Computed values

When LuB2 on H-terminated diamond(110) is calculated with r2SCAN with HSE06 band edges (remark: this method failed its lab check), the Schottky barrier to the conduction band is 4.47 eV and the Schottky barrier to the valence band is 0.82 eV.
When β-Al0.25Ga1.75O3/β-Al0.75Ga1.25O3 on β-Al0.25Ga1.75O3(001) is calculated with a dielectric-dependent hybrid+SOC, the conduction band lineup (β-Al0.75Ga1.25O3 measured from β-Al0.25Ga1.75O3) is 0.448 eV, the calculated Eg(β-Al0.25Ga1.75O3) is 5.297 eV and the calculated Eg(β-Al0.75Ga1.25O3) is 5.806 eV.
We ran HSE06+SOC on GaN/In0.3125Al0.6875N on GaN(0001) and found that its conduction band lineup (In0.3125Al0.6875N measured from GaN) is -0.211 eV and its calculated Eg(GaN) is 3.223 eV.
We ran r2SCAN+rVV10 on the fcc Cu(100)/perovskite NdScO3(101) interface and found that its closest atomic contact across the interface is 1.97 Å and its dipole potential step across the interface is 1.70 eV.
We ran r2SCAN+rVV10 on the hexagonal Hf(0001)/hexagonal CdS(0001)A interface (remark: this method failed a lab check: work of separation) and found that its interface separation energy is 2.93 J/m².
We ran r2SCAN+rVV10 on Fm-3m Co2MnSi(111) on R-3m NaYS2(0001) and found that its closest atomic contact across the interface is 2.33 Å.
When the tetragonal YB4(110)/rhombohedral CdCl2(0001) interface is calculated with r2SCAN+rVV10 (remark: this method failed a lab check: work of separation), the interface separation energy is 0.71 J/m².
We ran r2SCAN+rVV10 on the hexagonal AlB2(0001)/tetragonal MnIr(112) interface and found that its interface separation energy is 4.52 J/m², its closest atomic contact across the interface is 2.38 Å and its work function difference (AlB2 minus MnIr) is -0.26 eV.
We ran r2SCAN meta-GGA on the largely disordered LaZr/a-ZrO2 interface (remark: a learned potential made the glass) and found that its vacuum work function of the separated metal slab is 2.842 eV and its unrelaxed work of separation is 4.680 J/m².
We ran r2SCAN+rVV10 with HSE06 band edges on a cubic TiRu(100)/ferroelectric orthorhombic HfO2(100) stack (remark: this method failed a lab check: a barrier's change between two metals on one substrate) and found that its Schottky barrier to the conduction band is 1.64 eV and its Schottky barrier to the valence band is 4.40 eV.
When the hexagonal CdS(11-20)/orthorhombic P2O5(100) interface is calculated with r2SCAN+rVV10, the interface separation energy is 0.14 J/m², the closest atomic contact across the interface is 2.60 Å and the dipole potential step across the interface is 0.27 eV.
We ran HSE06+SOC on In0.625Ga0.375Sb/In0.5625Al0.4375Sb on In0.5625Al0.4375Sb(001) and found that its conduction band lineup (In0.5625Al0.4375Sb measured from In0.625Ga0.375Sb) is 0.556 eV, its valence band lineup (In0.625Ga0.375Sb measured from In0.5625Al0.4375Sb) is 0.199 eV, its calculated Eg(In0.625Ga0.375Sb) is 0.128 eV and its calculated Eg(In0.5625Al0.4375Sb) is 0.883 eV.
We ran r2SCAN+rVV10 with HSE06 band edges on Fm-3m CoSi2(111) on R-3c NaNO3(0001) (remark: this method failed a lab check: a barrier's change between two metals on one substrate) and found that its Schottky barrier to the conduction band is 1.55 eV and its Schottky barrier to the valence band is 3.58 eV.
We ran r2SCAN+rVV10 on the A15 Nb3Te(111)/cubic HfO2(111) interface (remark: this method failed a lab check: work of separation) and found that its interface separation energy is 2.07 J/m².
We ran r2SCAN with HSE06 band edges on the Ni2Ge/ZnS(110) contact (remark: this method failed a lab check: a barrier's change between two contacts on one III–V crystal; this method failed a lab check: a barrier's change between two nitrides or other such compounds on Si or Ge) and found that its Schottky barrier to the conduction band is 1.45 eV and its Schottky barrier to the valence band is 1.91 eV.
When the 2D heterostructure ZrSe2/HfS2 is calculated with HSE06 with r2SCAN's spin-orbit shift, the calculated Eg(HfS2) is 2.007 eV and the calculated Eg(ZrSe2) is 1.075 eV.